Calculated properties

crystal & space group & method & remark & result & measured \\
\hline
RbO4 & I422 & r²SCAN & the magnetic order is undecided & maximum local magnetic moment 0.22 Bohr magnetons; Js 0.11 T; absolute spin polarisation at the Fermi level 100 %; min(E_non-FM) − EFM 0.0 meV per magnetic atom & - \\
Ti2SeBr4 & C2/m & r2SCAN+U+rVV10 & - & maximum local magnetic moment 0.85 Bohr magnetons; Js 0.00 T; min(E_non-FM) − EFM -35 meV per magnetic atom & - \\
V2WCl7 & Cm & r2SCAN+U & - & maximum local magnetic moment 2.45 Bohr magnetons; Js 0.00 T; min(E_non-FM) − EFM -33 meV per magnetic atom & - \\
BeCr6GeO12 & R3c & r2SCAN+U & - & maximum local magnetic moment 2.35 Bohr magnetons; Js 0.00 T; min(E_non-FM) − EFM -59 meV per magnetic atom & - \\
Nb3V3O13 & Cm & r²SCAN & - & maximum local magnetic moment 1.18 Bohr magnetons; Js 0.00 T; min(E_non-FM) − EFM -11 meV per magnetic atom & - \\
Sr2MnZn2As2O2 & I4/mmm & r²SCAN & - & maximum local magnetic moment 3.92 Bohr magnetons; Js 0.00 T; absolute spin polarisation at the Fermi level 0.0 %; min(E_non-FM) − EFM -5 meV per magnetic atom & - \\
Tl3CrO4 & Fmm2 & r2SCAN+U & - & maximum local magnetic moment 0.76 Bohr magnetons; Js 0.08 T; absolute spin polarisation at the Fermi level 60 %; min(E_non-FM) − EFM 0.0 meV per magnetic atom & - \\
Co2VO4 & P41 & r2SCAN+U & - & maximum local magnetic moment 2.56 Bohr magnetons; Js 0.16 T; min(E_non-FM) − EFM -33 meV per magnetic atom & Co2VO4 (spinel, Fd-3m): saturation moment per atom 0.03 μB \\